compound; theory; mean αL (1000 K) [ppm/°C]
delta-SrSiO3; r²SCAN; 9.9